First-principles data

With optPBE-vdW, we obtain for BeCdSeTe (Pmm2) (+1% biaxial strain in the (100) plane) a volume of 26.6 A^3/atom.
Calculations on HfNi2Si2 (I4/mmm) (-2% uniaxial strain along [001]) with r2SCAN yield a strain averaged over the two transverse directions of 0.823 %.
Calculations on CuAu-type silver indium sulfide with r2SCAN yield a wavenumber of the lowest-lying optical phonon at the Brillouin zone centre (negative if imaginary) of 38.95 cm-1, a mean phonon thermal conductivity κ_ph at a temperature of 300 K of 1.588 W/m-K, a κ_lat ⊥ c at 300 K of 1.882 W/m-K, a κ_L,c(300 K) of 1.000 W/m-K and a mean phonon thermal conductivity κ_ph at 300 K, excluding phonon-isotope scattering of 1.595 W/m-K.
Calculations on RbCdSbBr5Cl (P1) with PET-OMat-S+D3(BJ) (machine-learned potential) yield a volume of 35.1 A^3/atom.